Simulation summary

With DFT (PBEsol), we obtain for the (110) surface of HfCrRuAl in F-43m (6.6 Å film) a surface energy per unit area of 2.4 J/m2.
With HSE06 hybrid DFT, we obtain for the (010) surface of MoRuNi in P21/m (6.3 Å film) (remark: doubtful: it includes the strain energy of another functional's geometry) a surface energy per unit area of 2.7 J/m2.
Calculations on the (001) surface of LiCdBO3 in P-1 (16.5 Å film) with r2SCAN+D4 yield a surface energy per unit area of 0.5 J/m2.
Calculations on tetragonal CFeLaN(100) surface in P4/nmm, tetragonal (3.6 Å film) with BLYP (remark: doubtful: it includes the strain energy of another functional's geometry) yield a surface energy per unit area of 1.4 J/m2.